First-principles data

Q: What does DFT (PBEsol) give for diiron silicide (Fe2Si) in P63/mmc?
A: The electronic DOS in a window of about ±0.2 eV centered on the Fermi energy is 0.988 states/eV per atom, the degree of spin polarisation around EF is -39.59 % and the max. atomic spin moment ms is 2.037 Bohr magnetons.

Task: estimate the DFT (PBE) result for an isolated sheet of iron selenide (FeSe) (remark: doubtful).
Answer: electronic DOS in a window of about ±0.2 eV centered on the Fermi energy 0.696 states/eV per atom

Q: What does DFT (PBEsol) give for W2MoN3 in P-6m2 (-3% uniaxial strain along [1-100])?
A: The electronic DOS in a window of about ±0.2 eV centered on the Fermi energy is 0.527 states/eV per atom, the strain-induced change in total energy is 16.64 meV/atom and the stress along the uniaxial loading direction (positive for tension) is -17.84 GPa.

Q: What does DFT-LDA give for GeSi5C2 in R3m (-1% biaxial strain in the (0001) plane)?
A: The electronic DOS in a window of about ±0.2 eV centered on the Fermi energy is 0.257 states/eV per atom.

Q: What does r2SCAN+D4 give for MgAg2 in Cmcm?
A: The electronic DOS in a window of about ±0.2 eV centered on the Fermi energy is 0.303 states/eV per atom.

Task: estimate the rVV10 result for TiW2ZrSi4 in Pmm2 (on the lattice of TiW2TaSi4).
Answer: electronic DOS in a window of about ±0.2 eV centered on the Fermi energy 0.498 states/eV per atom

Q: What does vdW-DF-C09 give for Hf2ZrMoN4 in P3m1 (+2% biaxial strain in the (0001) plane)?
A: The electronic DOS in a window of about ±0.2 eV centered on the Fermi energy is 0.352 states/eV per atom.

Q: What does vdW-DF-cx give for IrMnCoSi in F-43m (remark: doubtful)?
A: The electronic DOS in a window of about ±0.2 eV centered on the Fermi energy is 0.259 states/eV per atom and the degree of spin polarisation around EF is 92.60 %.

Task: estimate the TPSS result for TaNb3As2P2 in Cm (+2% biaxial strain in the (001) plane) (remark: doubtful).
Answer: electronic DOS in a window of about ±0.2 eV centered on the Fermi energy 0.162 states/eV per atom

Q: What does DFT (PBEsol) give for tungsten disilicide (WSi2) in Fm-3m?
A: The electronic DOS in a window of about ±0.2 eV centered on the Fermi energy is 0.784 states/eV per atom, the average Fermi velocity is 4.841 10⁵ m/s and the total energy with respect to the P6222 structure is 857.0 meV/atom.

Task: estimate the WC result for TaW6 in I4/mmm (+0.75% biaxial strain in the (001) plane) (remark: doubtful).
Answer: electronic DOS in a window of about ±0.2 eV centered on the Fermi energy 0.357 states/eV per atom

Q: What does DFT (PBEsol) give for TiPtSi2 in Pmn21 (-0.75% biaxial strain in the (001) plane)?
A: The electronic DOS in a window of about ±0.2 eV centered on the Fermi energy is 0.433 states/eV per atom.

Task: estimate the DFT-LDA result for Na3Sb in Pmm2 (at 1 GPa) (remark: doubtful).
Answer: electronic DOS in a window of about ±0.2 eV centered on the Fermi energy 0.202 states/eV per atom and average Fermi velocity 7.232 10⁵ m/s

Q: What does DFT-LDA give for S in Pbam (+2% uniaxial strain along [001], other dimensions held)?
A: The electronic DOS in a window of about ±0.2 eV centered on the Fermi energy is 0.488 states/eV per atom, the average Fermi velocity is 7.797 10⁵ m/s and the stress along the uniaxial loading direction (positive for tension) is 4.371 GPa.

Task: estimate the DFT-LDA result for ZrPt2NiGe4 in Pm.
Answer: electronic DOS in a window of about ±0.2 eV centered on the Fermi energy 0.510 states/eV per atom

Task: estimate the DFT (PBEsol) result for SrNi2As2 in I4/mmm (+1% biaxial strain in the (001) plane).
Answer: electronic DOS in a window of about ±0.2 eV centered on the Fermi energy 0.597 states/eV per atom

Q: What does WC give for CrNiSe2 in P-3m1?
A: The electronic DOS in a window of about ±0.2 eV centered on the Fermi energy is 0.594 states/eV per atom, the degree of spin polarisation around EF is 52.63 % and the max. atomic spin moment ms is 2.813 Bohr magnetons.

Task: estimate the DFT (PBEsol) result for NiCu2Al in P2/m.
Answer: electronic DOS in a window of about ±0.2 eV centered on the Fermi energy 0.442 states/eV per atom and average Fermi velocity 5.481 10⁵ m/s

Q: What does r2SCAN meta-GGA give for Mn2FeCo in Pmm2 (+1% uniaxial strain along [001]) (remark: doubtful)?
A: The electronic DOS in a window of about ±0.2 eV centered on the Fermi energy is 1.094 states/eV per atom and the average Fermi velocity is 2.821 10⁵ m/s.

Q: What does DFT (PBE) give for TiMoPt2Ni2 in C2/m (+2% biaxial strain in the (001) plane, other dimensions held)?
A: The electronic DOS in a window of about ±0.2 eV centered on the Fermi energy is 0.821 states/eV per atom, the strain-induced change in total energy is 15.19 meV/atom and the average in-plane stress (tensile positive) is 8.773 GPa.

Task: estimate the PBE+D3(BJ) result for Pd3Bi2AlCl2 in I-4m2 (at 0.5 GPa).
Answer: electronic DOS in a window of about ±0.2 eV centered on the Fermi energy 0.316 states/eV per atom

Q: What does DFT (PBEsol) give for NbOsO4 in Cmmm (-1% uniaxial strain along [100])?
A: The electronic DOS in a window of about ±0.2 eV centered on the Fermi energy is 0.576 states/eV per atom.

Task: estimate the r2SCAN meta-GGA result for MnPtNi6 in P4/mmm.
Answer: electronic DOS in a window of about ±0.2 eV centered on the Fermi energy 0.999 states/eV per atom, degree of spin polarisation around EF -67.15 % and max. atomic spin moment ms 3.606 Bohr magnetons

Q: What does DFT (PBEsol) give for NbZrTi2Si4 in Pm?
A: The electronic DOS in a window of about ±0.2 eV centered on the Fermi energy is 0.452 states/eV per atom.